[DFT-HSE06] (110)-oriented Y2CoAg surface [P4/mmm], 7.1 Å thick layer: magnetic moment = 0.28 μB per atom
[LC-ωPBE] AgSbSe [Pnma]: median energy of the optical transitions = 8.509 eV
[DFT-PBEsol] Gd4Sb3 [I-43d], Sr substituting for Gd, 1 of 16 replaced: density of states within about 0.4 eV of the Fermi level = 3.176 states/eV per atom, spin polarisation near the Fermi level = -76.49 %, net spin moment of the cell = 112.4 μB, largest spin moment on one atom = 7.275 μB
[DFT-PBEsol] PbSnSTe [Cm], (010) surface, 10.7 Å film: electron affinity = 4.00 eV